Calculated properties

O vacancy with added N near the amorphous HfO2/amorphous InGa3Zn2O8 interface, 2.0 Å from interface 1 on the amorphous HfO2 side; hybrid DFT (HSE06) (remark: one site in one model; a metastable level; this method missed its lab check); Et − Ev (0/-1), a-InGa3Zn2O8 2.12 eV
Al at a Si site of the [001] Σ5 (210) symmetric tilt grain boundary in C1 (CaF2-type) NiSi2, 1.30 nm² per solute atom; RPBE (remark: not checked against measurements); min E_seg vs. substitutional solute in bulk NiSi2 (E_seg < 0: segregation favored) 0.01 eV
gaseous CoCp(CO)(NMe3); ωB97M(2)//PBE0-D3(BJ) (remark: a ground state's spin is unsure); E(S=0) − E(S=1) -108.5 kJ/mol
ZrO2:Ca,Mo (3.12 and 3.12 cat%, respectively) in the monoclinic P21/c phase, stress-free, Zr30CaMoO64 SQS supercell, one configuration; DFT (r2SCAN) (remark: not checked against measurements); pseudocubic short-axis length 5.156 angstrom; pseudocubic lattice parameter bpc, with apc ≤ bpc ≤ cpc 5.227 angstrom; longest pseudocubic lattice constant 5.331 angstrom
bond scission of adsorbed CH3O that gives CH3* and O* on copper (111); harmonic transition-state theory on optB88-vdW//rev-vdW-DF2 (remark: the same calculation in rev-vdW-DF2 missed its lab check on barriers); 200 °C forward rate constant, log10(k/s⁻¹) -5.4; 300 °C forward rate constant, log10(k/s⁻¹) -2.2; 400 °C forward rate constant, log10(k/s⁻¹) 0.1; log10 of the reverse rate constant in s⁻¹ at 300 °C, per site at unit coverages 3.0
wet-etch step in which liquid water breaks the Si-C bond of Si(OH)2F-CH2SiH3 (cluster model for SiC or SiCO), neat H₂O, associative path, 3 added explicit H₂O; LC-ωPBE-D3(BJ)/SMD//B3LYP-D4 (remark: this method missed its lab check; the change with temperature is unreliable); log10 of the reaction rate per bond in 1/s from the Eyring equation for pure water at 80 °C -14.0; log10 of the reaction rate per bond in 1/s from the Eyring equation for pure water at 160 °C -10.7
HBr/α-Al2O3(0001) adsorption system (10.2 molecules nm⁻², initially clean surface), periodic surface cell, 1.37 nm² in area; r2SCAN+rVV10 (remark: a rebuilt layer, which a real surface needn't reach); ⟨q_Bader⟩ before modification, surface Al sites taking up 1 added Br 2.58 e; Q_Bader (mean, after modification) of surface Al bonded to 1 added Br 2.56 e; initial mean bond distance to back-bonded O neighbors, intact bonds, for surface Al that takes up 1 added Br 1.864 angstrom; mean Al–O back-bond length after modification, intact back bonds of surface Al bonded to 1 added Br 1.873 angstrom
protonolysis reaction SiH2I2(g) + HI(g) → SiHI3(g) + H2(g); CCSD(T)//ωB97X-D3(BJ); enthalpy change from reactants to products at 298 K -63.3 kJ/mol
reactant complex of the gas-phase abstraction Ni(dmap)2 + OH → Ni(CH3N(CH3)CH2CH(CH2)O)(dmap) + H2O, doublet; dmap: 1-dimethylamino-2-propoxide; ωB97X-D3(BJ); entropy with respect to the infinitely separated reactants (298 K, 1 bar) -147.8 J/(mol K); r(Ni–O) for the extra bond linking the two reactants 1.95 angstrom; MBO(Ni–O) for the additional bond between reactants 1 and 2 0.78; Hirshfeld group charge Q of the atoms originating from the first reactant 0.32 e; excess of spin-up over spin-down electrons on the first reactant's atoms 0.76
Au adatom on a freestanding SnO monolayer; r2SCAN+rVV10 with spin–orbit coupling (remark: such values missed their lab check); ε(0/-) − Ev 1.68 eV; Ec − ε(0/-) 1.73 eV; ε(0/-1) − E_vac -4.18 eV; ε(-/2-) − Ev 4.09 eV; Ec − ε(-/2-) -0.68 eV; ε(-1/-2) − E_vac -1.77 eV
atomic fluorine on the bare GaSb(110) surface, areal density of adsorbates: 0.63 nm⁻²; r2SCAN+rVV10 (remark: a self-trapped state could be lower; the gap nearly closes, so it's sensitive to the cell and method); adsorbate net charge from Bader analysis -0.76 e; vacuum energy level shift on adsorption 0.39 eV; absolute value of the Hirshfeld magnetic moment on the adsorbate 0.01 Bohr magnetons
I transfer to the surface, SiI3OC(CH3)(CHC(CH3)(O))* → SiI2OC(CH3)(CHC(CH3)(O))* + I*, on Si-terminated CoSi2(111); harmonic transition-state theory on RPBE//rev-vdW-DF2; log10 of the reverse rate constant in s⁻¹ at 300 °C, per site at unit coverages -4.0; log10 of the fraction of gas-phase collisions with the surface that lead to reaction at 300 °C -18.4